When Br substituting for I in Mo3S3I (R-3) (1 in 4) is calculated with PET-MAD-S 1.6 (machine-learned potential), the ΔE_sub is -0.5 eV.